Simulation summary

Pd₃PtSn (Pnma, #62) by r2SCAN meta-GGA → optical reflectivity R at 450 nm 57 %, optical reflectivity R at 550 nm 63 %, optical reflectivity R at 633 nm 65 %, optical reflectivity R at 650 nm 65 %
Y3Pd12In (P4/mmm) by r2SCAN meta-GGA → optical reflectivity R at 450 nm 56 %, optical reflectivity R at 550 nm 52 %, optical reflectivity R at 633 nm 49 %, optical reflectivity R at 650 nm 48 %
Sc₃InO (Imma, #74) by r2SCAN meta-GGA → optical reflectivity R at 450 nm 49 %, optical reflectivity R at 550 nm 45 %, optical reflectivity R at 633 nm 49 %, optical reflectivity R at 650 nm 50 %
Ta₄AlC₃ MAX phase by r2SCAN meta-GGA → optical reflectivity R at 450 nm 42 %, optical reflectivity R at 550 nm 47 %, optical reflectivity R at 633 nm 56 %, optical reflectivity R at 650 nm 57 %
Sr₃Pt₃Sn (Cmcm, #63) by r2SCAN meta-GGA → optical reflectivity R at 450 nm 38 %, optical reflectivity R at 550 nm 46 %, optical reflectivity R at 633 nm 50 %, optical reflectivity R at 650 nm 50 %
Y2Pt6GaB (R-3m) by r2SCAN meta-GGA → optical reflectivity R at 450 nm 56 %, optical reflectivity R at 550 nm 54 %, optical reflectivity R at 633 nm 53 %, optical reflectivity R at 650 nm 52 %
ThMgIr4 (F-43m) by r2SCAN meta-GGA → optical reflectivity R at 450 nm 56 %, optical reflectivity R at 550 nm 67 %, optical reflectivity R at 633 nm 65 %, optical reflectivity R at 650 nm 65 %
Sc₃In₂Se₆ (C2/m, #12) by r²SCAN+rVV10 → optical reflectivity R at 450 nm 39 %, optical reflectivity R at 550 nm 33 %, optical reflectivity R at 633 nm 31 %, optical reflectivity R at 650 nm 31 %
Y₂ZrAl (Imm2, #44) by r2SCAN meta-GGA → optical reflectivity R at 450 nm 58 %, optical reflectivity R at 550 nm 54 %, optical reflectivity R at 633 nm 53 %, optical reflectivity R at 650 nm 53 %
Mg6In2Sn (P42/mnm) by r2SCAN meta-GGA → optical reflectivity R at 450 nm 86 %, optical reflectivity R at 550 nm 85 %, optical reflectivity R at 633 nm 85 %, optical reflectivity R at 650 nm 84 %
PdPtSe4 (P2/m) by r²SCAN+rVV10 → optical reflectivity R at 450 nm 60 %, optical reflectivity R at 550 nm 58 %, optical reflectivity R at 633 nm 56 %, optical reflectivity R at 650 nm 55 %
La₅AlTe₄ (I4/m, #87) by r²SCAN+rVV10 → optical reflectivity R at 450 nm 20 %, optical reflectivity R at 550 nm 31 %, optical reflectivity R at 633 nm 34 %, optical reflectivity R at 650 nm 35 %
Sc₃PbB (Pm3̄m, #221) by r2SCAN meta-GGA → optical reflectivity R at 450 nm 50 %, optical reflectivity R at 550 nm 47 %, optical reflectivity R at 633 nm 48 %, optical reflectivity R at 650 nm 48 %
Sr₂MgCuZn₂ (Ibam, #72) by r2SCAN meta-GGA → optical reflectivity R at 450 nm 66 %, optical reflectivity R at 550 nm 63 %, optical reflectivity R at 633 nm 63 %, optical reflectivity R at 650 nm 63 %
TiWMn2 (P4/mmm) by r2SCAN meta-GGA → optical reflectivity R at 450 nm 60 %, optical reflectivity R at 550 nm 62 %, optical reflectivity R at 633 nm 63 %, optical reflectivity R at 650 nm 62 %
Ag₄Au₅Al (P4/mmm, #123) by r2SCAN meta-GGA → optical reflectivity R at 450 nm 64 %, optical reflectivity R at 550 nm 83 %, optical reflectivity R at 633 nm 84 %, optical reflectivity R at 650 nm 83 %
Zr2Au (C2/m) by r2SCAN meta-GGA → optical reflectivity R at 450 nm 59 %, optical reflectivity R at 550 nm 57 %, optical reflectivity R at 633 nm 57 %, optical reflectivity R at 650 nm 57 %
FeIr₃Al₄ (I4/mmm, #139) by r2SCAN meta-GGA → optical reflectivity R at 450 nm 39 %, optical reflectivity R at 550 nm 44 %, optical reflectivity R at 633 nm 44 %, optical reflectivity R at 650 nm 44 %
C15 DyMn₂ by r2SCAN meta-GGA → optical reflectivity R at 450 nm 49 %, optical reflectivity R at 550 nm 49 %, optical reflectivity R at 633 nm 53 %, optical reflectivity R at 650 nm 55 %
Ba₃Ag₉Ga₂ (Immm, #71) by r2SCAN meta-GGA → optical reflectivity R at 450 nm 64 %, optical reflectivity R at 550 nm 64 %, optical reflectivity R at 633 nm 66 %, optical reflectivity R at 650 nm 67 %
Sr5CaBi4 (C2/m) by r²SCAN+rVV10 → optical reflectivity R at 450 nm 39 %, optical reflectivity R at 550 nm 38 %, optical reflectivity R at 633 nm 37 %, optical reflectivity R at 650 nm 37 %
HfSe (I4₁md, #109) by r2SCAN meta-GGA → optical reflectivity R at 450 nm 43 %, optical reflectivity R at 550 nm 46 %, optical reflectivity R at 633 nm 46 %, optical reflectivity R at 650 nm 47 %
Ba₃In₃Al₂ (Cmcm, #63) by r2SCAN meta-GGA → optical reflectivity R at 450 nm 60 %, optical reflectivity R at 550 nm 55 %, optical reflectivity R at 633 nm 54 %, optical reflectivity R at 650 nm 55 %
Ba2AuGe (P21/m) by r2SCAN meta-GGA → optical reflectivity R at 450 nm 37 %, optical reflectivity R at 550 nm 41 %, optical reflectivity R at 633 nm 40 %, optical reflectivity R at 650 nm 41 %
Ca₂Cu₄GaSi₃ (P4̄m2, #115) by r2SCAN meta-GGA → optical reflectivity R at 450 nm 39 %, optical reflectivity R at 550 nm 57 %, optical reflectivity R at 633 nm 58 %, optical reflectivity R at 650 nm 59 %
SrCu₄SbP₂ (P4/mmm, #123) by r2SCAN meta-GGA → optical reflectivity R at 450 nm 34 %, optical reflectivity R at 550 nm 33 %, optical reflectivity R at 633 nm 40 %, optical reflectivity R at 650 nm 40 %
Sr3Bi2O (Cmcm) by r²SCAN+rVV10 → optical reflectivity R at 450 nm 22 %, optical reflectivity R at 550 nm 39 %, optical reflectivity R at 633 nm 40 %, optical reflectivity R at 650 nm 40 %
Sr₂Ag₃Ga (Pmm2, #25) by r2SCAN meta-GGA → optical reflectivity R at 450 nm 64 %, optical reflectivity R at 550 nm 61 %, optical reflectivity R at 633 nm 58 %, optical reflectivity R at 650 nm 58 %
Y₅IrS₄ (I4/mmm, #139) by r2SCAN meta-GGA → optical reflectivity R at 450 nm 34 %, optical reflectivity R at 550 nm 25 %, optical reflectivity R at 633 nm 39 %, optical reflectivity R at 650 nm 41 %
Ti2MnCu (P4/mmm) by r2SCAN meta-GGA → optical reflectivity R at 450 nm 46 %, optical reflectivity R at 550 nm 47 %, optical reflectivity R at 633 nm 53 %, optical reflectivity R at 650 nm 55 %
TaPdPt6 (P4/mmm) by r2SCAN meta-GGA → optical reflectivity R at 450 nm 66 %, optical reflectivity R at 550 nm 67 %, optical reflectivity R at 633 nm 66 %, optical reflectivity R at 650 nm 65 %
AgCuGeF₆ (P3̄1c, #163) by r2SCAN meta-GGA → optical reflectivity R at 450 nm 5 %, optical reflectivity R at 550 nm 5 %, optical reflectivity R at 633 nm 5 %, optical reflectivity R at 650 nm 5 %